Simulation summary

Task: estimate the DLPNO-CCSD(T)/CBS//B3LYP-D4 plus ωB97M-V/SMD solvation result for the reaction H2O2 + GeH(OH)3 → H2O + Ge(OH)4 in aqueous solution (non-ionized species at 1 mol·L⁻¹ in pure water, solvent not modeled explicitly) (remark: checked against only a few measurements).
Answer: free energy of reaction ΔGr (T = 25 °C) -384.4 kJ mol⁻¹

Task: estimate the HSE06 result for the C-N pair (C_O–N_O) in monoclinic hafnium oxide (charge 0, spin 1/2, on the O site with 4 Hf at a mean 2.20 Å and the O site with 3 Hf at a mean 2.08 Å, about C1 symmetry, nucleus: Hf with 5 O at 2.02 to 2.40 Å, 1 N at 2.09 Å and 1 C at 2.17 Å, 2.17 Å from the atom with the most spin) (remark: this charge is never the stable one).
Answer: atomic spin population (Voronoi partitioning) 0.006 electrons and integrated d spin density inside the atomic PAW sphere 0.002 electrons